With rev-vdW-DF2, we obtain for SiCl2I adsorbed on Si/Ti-terminated C54-TiSi2(131) (axes a < b < c) an adsorbate net charge from Bader charge analysis of -0.78 e, a work function shift on adsorption at 1 adsorbate per 1.11 nm² of 0.47 eV and a maximum harmonic vibrational wavenumber of the adsorbate of 491 cm^-1.

With transition-state theory on ωB97M-V//r²SCAN+rVV10, we obtain for the reaction O-H* + Ru(tmm)(CO)3 → O-Ru(CO)3(tmm·H)* (Ru(tmm)(CO)3 = tricarbonyl(trimethylenemethane)ruthenium) at a full inhibitor layer of acetic acid (bound by AcOH + OH* → C2H3O2* + H2O; 3.4 per nm²), less one molecule per cell, on a-SiO2 with an OH site density of 4.1 sites/nm² (1.45 nm² supercell, gas pressure 10 Pa) (remark: not checked against measurements; one patch of a glass that a learned potential made; the product can fall back, so it assumes a further step that takes 1 s; the slab has a lower form; with estimated vibrations) a log10 of the site-normalised net rate (s⁻¹) at 150 °C, parallel reactions not considered of -10.0, a log10 of the site-normalised net rate (s⁻¹) at 250 °C, parallel reactions not considered of -10.5 and a log10 of the site-normalised net rate (s⁻¹) at 350 °C, parallel reactions not considered of -11.1.

With r2SCAN, we obtain for interstitial F in molybdenum (space group Im-3m, No. 229) (F absorbed from F2 gas into its preferred site, coordinated to 4 Mo) (remark: not checked against measurements) an E_sol (no ZPE) of 1.43 eV and a ZPE-corrected solution energy of 1.49 eV.

With HSE06 on r²SCAN geometries, we obtain for an In atom (bonded to 5 O at 2.04 to 2.18 Å) in glassy In2O3 (defect-free quenched configuration #2) (remark: such values missed their lab check, which had only other elements; a learned potential made the glass) an indium-115 quadrupolar coupling C_Q of 278 MHz.

Calculations on H3PO4-assisted hydrolysis of the Si–N bond in the silicon nitride cluster model Si(NH2)F2-NH2 in aqueous solution (3 added explicit waters, c(etchant) = 1 mol/L, along the associative path) with r²SCAN-D4/SMD//B3LYP-D4 (remark: this method missed its lab check) yield a ΔG of the reactant complex vs. separated reactants (25 °C) of 13.7 kJ/mol, an activation free energy ΔG‡ from the isolated reactants to TS1 at 25 °C (H transfer with formation of the Si-O bond) of 16.9 kJ/mol, a ΔG for forming the first intermediate, an adduct, from the separate reactants at 25 °C of -26.0 kJ/mol, a Gibbs energy ΔG of transition state 2 (transfer of hydrogen) relative to the infinitely separated reactants at 25 °C of -25.2 kJ/mol, a Gibbs free energy change from the separated reactants to the second intermediate, an adduct, at 25 °C of -61.8 kJ/mol and a Gibbs energy ΔG of transition state 3 (silicon–oxygen bond formation) at 25 °C with respect to the reactants at infinite separation of -40.6 kJ/mol.

With ωB97X-D3(BJ), we obtain for gaseous SnMe3(GeH3) (name: (germyl)trimethyltin) a r(Sn-C) (center to ligand) of 2.136 angstrom, a tin–germanium distance of 2.567 angstrom, a carbon–tin–carbon angle of 109 ° and a C-Sn-Ge bond angle of 110 °.

With r2SCAN, we obtain for slip by 1/6[11-2] on (111) in SiC (space group F-43m) (in the glide set, under 2% tensile biaxial strain in the plane) a magnitude of the slip vector of 1.814 angstrom.

Calculations on gaseous Te(SiH3)2 with PBE0-D3(BJ) yield a Te-Si bond length (central atom to ligand) of 2.493 angstrom, a partial charge on the central Te from IAO population analysis of -0.17 e and a QTAIM charge on the central Te of -0.88 e.

Calculations on Al(EtCp)(CH3) adsorbed on Al/Ni-terminated NiAl(110) with optB88-vdW//rev-vdW-DF2 (remark: the same calculation in rev-vdW-DF2 missed its lab check) yield an E_form (ref. Al(s), CH4(g), H2(g)) of 5.97 eV.

With harmonic transition-state theory on rev-vdW-DF2, we obtain for the step H2O* + F* → HF* + OH* on Ir(111) with a preadsorbed F coverage of 13.6 nm⁻² (slab area 1.03 × 10⁻¹⁴ cm² per cell) (remark: this method missed its lab check on clean surfaces' barriers; the barrier may be too low, as DFT didn't follow the whole path; may be too fast, as any rise to the separated fragments isn't counted) a log10 of the forward reaction rate per site in s⁻¹ at unit coverages and 200 °C of 7.3, a log10 of the forward reaction rate per site in s⁻¹ at unit coverages and 300 °C of 8.4 and a log10 of the forward reaction rate per site in s⁻¹ at unit coverages and 400 °C of 9.1.

Calculations on WCl5 adsorbed on a full inhibitor layer of acetylacetone (enol) (bound by Hacac → C5H7O2* + ½ H2; 2.7 per nm²) on clean W(110) (1.48 nm² of surface per supercell) with transition-state theory on optB88-vdW//r²SCAN+rVV10 (remark: not checked against measurements; the adsorbed precursor is ionized, so this holds only at about one per cell; with estimated vibrations) yield an Arrhenius activation energy Ea,des for desorption of the intact molecule, T = 400 °C of 0.94 eV, a log10 k_des (k_des in s⁻¹) for desorption of the intact molecule at 250 °C of 7.8, a log10 k_des (k_des in s⁻¹) for desorption of the intact molecule at 400 °C of 9.9 and a log10 k_des (k_des in s⁻¹) for desorption of the intact molecule at 550 °C of 11.2.

With ωB97X-D3(BJ), we obtain for gaseous MoF(NH2)⁺ (quartet, cation of: amidofluoromolybdenum) a molybdenum–fluorine distance of 1.811 angstrom, a molybdenum–nitrogen distance of 1.851 angstrom and a F-Mo-N bond angle of 125 °.

With harmonic transition-state theory on RPBE//rev-vdW-DF2, we obtain for the reaction cyclo[CH2CH2CH2CH2CH2]* → cyclo[CH2CH2CH2CH2CH]* + H* on Si-terminated hexagonal MoSi2(10-11) (remark: the barrier may be too low, as DFT didn't follow the whole path) a log10 of the site-normalized backward rate constant in s⁻¹ at unit coverages, 300 °C of -2.3 and a log10 γ at 300 °C, γ = reaction probability per gas-surface collision of -20.9.

With r²SCAN with semicore states, we obtain for a Ga atom (bonded to 5 O at 1.90 to 1.97 Å) in glassy Ga2O3 (defect-free quenched configuration #1) (remark: such values missed their lab check; a learned potential made the glass) a ⁷¹Ga C_Q of -13.4 MHz.

With r²SCAN-D4//ωB97X-D3(BJ), we obtain for the gas-phase dissociation Hf(NMe2)2(OEt) → Hf(NMe2)(OEt) + NMe2 (remark: not checked against measurements) a bond cleavage energy at 0 K of 3.96 eV.

Calculations on Cl atom transfer from adsorbed SiCl2 to the Si-terminated NbSi2(10-12) surface, leaving SiCl* with optB88-vdW//rev-vdW-DF2 (remark: not checked against measurements) yield a reaction energy at infinite separation of the adsorbed species of -0.76 eV.